First-principles data

| crystal | system | theory | remark | result |
|---|---|---|---|---|
| a-InGaZnO4 model prepared by cooling at 3 K/ps | In atom (neighbours O at 2.08, 2.11, 2.17, 2.18, 2.33 and 2.51 Å; nearest metal Ga at 3.18 Å; 3.87 Å from the defect) at interstitial H (charge 0; as H on metal; nearest metals Zn at 1.7 Å, Zn at 1.8 Å, Ga at 2.9 Å, Zn at 3.4 Å and Zn at 3.5 Å) | LAK on r2SCAN geometries | a learned potential made the glass; the isotropic part lacks core polarization; this form is never the stable one in HSE06 | ¹¹⁵In isotropic hyperfine coupling constant -94.0 MHz; principal hyperfine parameter A_ii of ¹¹⁵In (smallest in magnitude) -93.1 MHz; principal hyperfine parameter A_ii of ¹¹⁵In (second largest in magnitude) -94.0 MHz; principal value of A(¹¹⁵In) with the largest magnitude -94.9 MHz |
| amorphous SiO2 with 4.1 OH/nm² | reaction O-H* + HfCp(NMe2)3 → O-Hf(C5H5)(NMe2)2* + HNMe2 (HfCp(NMe2)3 = (cyclopentadienyl)tris(dimethylamido)hafnium) at a full inhibitor layer of trimethoxy(phenyl)silane (bound by SiPh(OMe)3 + H* → SiC8H11O2* + CH4O; 2.1 per nm²), less one molecule per cell,, lateral cell area 1.45 nm², under 10 Pa of gas | transition-state theory on rev-vdW-DF2//r2SCAN+rVV10 | not checked against measurements; one patch of a glass that a learned potential made; the reference layer relaxed to a lower form; the slab has a lower form; with estimated vibrations | log10 of the site-normalized net reaction rate in s⁻¹ at 150 °C, with competing channels neglected 3.8; log10 of the site-normalized net reaction rate in s⁻¹ at 250 °C, with competing channels neglected 2.7; log10 of the site-normalized net reaction rate in s⁻¹ at 350 °C, with competing channels neglected 1.8 |